DFT results

r²SCAN run on ZrO₂ (polar orthorhombic Pca2₁) doped with Pb on 3.12% of the cation sublattice and charge-balanced by vacancies on 1.56% of O sites, stress-free, one quasi-random Zr31PbO63 cell, uniform polarization reversal through the tetragonal structure (remark: not checked against measurements) finished: transition-state energy for polarization switching, relative to the initial polar state = 44.0 meV per formula unit, energy difference between the reversed and initial states at fixed dopant positions = 37.0 meV per formula unit, Ps = ΔP/2 along the c axis = 45.3 μC cm⁻²
LDA run on wurtzite-structure Al₀.₆₇Sc₀.₃₃N with 4.17% of its cation sites occupied by Gd, stress-free, one quasi-random Al30Sc16Gd2N48 cell, lowest unconstrained path found for polarization reversal in 48 formula units (remark: not checked against measurements) finished: transition-state energy for polarization switching, relative to the initial polar state = 59.9 meV per formula unit